Computed values

HSE06+D3 run on C6H3I2NSe3 [P-1, no. 2], +3% [010] uniaxial strain, lateral dimensions fixed finished: elastic strain energy = 0.361 meV per atom, axial stress under uniaxial loading (tensile positive) = 0.303 GPa
EAM (force field) run on intermetallic Ta3Mo5 [P4/mmm, no. 123] finished: isotropic shear modulus μ (Hill approximation) = 96.87 GPa, isotropic Young's modulus in the Voigt–Reuss–Hill (VRH) scheme = 255.1 GPa, C11 = 347.0 GPa, C12 = 174.0 GPa, C13 = 172.1 GPa, C33 = 357.2 GPa
DD-RSH-CAM run on ilmenite-type ZnTiO3, R-3 ordered phase, 25% dissimilar pairs finished: computed E_g = 5.98 eV; vs measured: ZnTiO3 (R-3): band gap = 3.1 eV
r2SCAN meta-GGA run on TiHg [P4/nmm] finished: magnetic moment per atom = 0.26 Bohr magnetons per atom
GFN1-xTB (tight binding) run on Pb3CdTe4 (lead cadmium telluride) [R-3m, no. 166] finished: cell volume per atom = 29.8 Å^3/atom
EAM (force field) run on intermetallic Pt3PdCo4 [P4mm, no. 99] (remark: without LO-TO splitting) finished: ω_max(Γ) = 272 cm-1
DFT (PBEsol) run on In3Ga2AlP6 (indium gallium aluminum phosphide) [Pm, no. 6], under an applied pressure of 6 GPa finished: m_h* (harmonic average over directions) = 0.350 m_0
PET-MAD-S 1.6 (machine-learned potential) run on RbGeCl3 [Pmn2_1, no. 31] finished: total energy with respect to the R-3 structure = 39.09 meV per atom
HLE17 run on Mg2GeO4 [Fd-3m, no. 227] (remark: doubtful) finished: m_h* (harmonic average over directions) = 1.125 m_0
DFT (PBEsol) run on intermetallic Mo2Au [I4/mmm, no. 139], under an applied pressure of 5 GPa finished: DOS within ~0.2 eV of E_F = 0.724 states/eV per atom, average electron speed at the Fermi level = 5.582 10⁵ m/s
PET-OMat-S (machine-learned potential) run on intermetallic V4Mn5 [I4/mmm, no. 139] finished: isotropic shear modulus μ (Hill approximation) = 101.9 GPa, isotropic Young's modulus in the Voigt–Reuss–Hill (VRH) scheme = 261.1 GPa, C11 = 352.4 GPa, C12 = 125.7 GPa, C13 = 119.3 GPa, C33 = 361.0 GPa
DFT (PBEsol) run on intermetallic Ti3Zn5 [Pmmm, no. 47] finished: DOS within ~0.2 eV of E_F = 0.846 states/eV per atom, spin polarisation in the vicinity of the Fermi level = -6.98 %, largest atomic spin magnetic moment = 0.180 μB
EAM (force field) run on intermetallic AgCu8 [C2/m, no. 12] finished: bulk elastic modulus = 114 GPa
DFT (PBEsol) run on intermetallic ScTiNi2 [P4/mmm, no. 123] finished: enthalpy of formation = -0.44 eV atom⁻¹
r2SCAN meta-GGA run on Cu2CdSiTe4 [Aem2] finished: calculated density = 5.703 g/cm^3, nearest-neighbor distance averaged over all atoms = 2.571 Å, lattice constant a = 8.580 Å, lattice parameter b = 8.728 Å, unit-cell parameter c = 12.10 Å, average of the 4 shortest interatomic distances from the Si site = 2.597 Å; vs measured: Cu2CdSiTe4 (stannite, I-42m): density = 5.86 g/cm³ (300 K, X-ray)
HSE06 hybrid DFT run on intermetallic IrRh6Cd [P4/mmm, no. 123] finished: cell volume per atom = 14.2 Å^3/atom
DFT (PBEsol) run on Mg2SnSiAs4 [I-42m, no. 121] finished: enthalpy of formation = -0.24 eV atom⁻¹
GFN1-xTB (tight binding) run on ordered AlP0.75As0.25 [R3m, no. 160] finished: C44 = 30.89 GPa, Hill-averaged Poisson ratio = 0.280, theoretical Vickers hardness (H_v, empirical model) = 5.364 GPa, longitudinal acoustic velocity (polycrystalline average) = 6.606 km/s, transverse wave speed c_T in a polycrystalline solid = 3.650 km/s, Debye temperature from elastic constants = 435.7 K
r2SCAN meta-GGA run on Mo3AsP2 [R32], R32 order with 58% unlike pairs finished: cell volume per atom = 15.0 Å^3/atom
DD-r²SCANH+SOC run on CO2 [Pbcn] finished: computed lowest direct band-gap energy E_dir = 12.08 eV
HSE06 hybrid DFT run on Ca4SnGeSe6 [C2/m] finished: calculated density = 4.401 g/cm^3, nearest-neighbor distance averaged over all atoms = 2.922 Å, lattice constant a = 7.238 Å, lattice parameter b = 12.60 Å, unit-cell parameter c = 7.234 Å, conventional-cell β = 109.2 degrees
PBE+U run on Ca2MnGe2O7 [P-42_1m, no. 113] finished: largest atomic spin magnetic moment = 4.580 μB
r2SCAN meta-GGA run on SrSiCl6 [Fm-3m, no. 225] finished: m_e* = 0.51 m_0
rev-vdW-DF2 run on SnNS3 [R-3, no. 148] (remark: doubtful: it relaxed to a cell whose proportions differ from the given one's by over 8%) finished: cell volume per atom = 20.0 Å^3/atom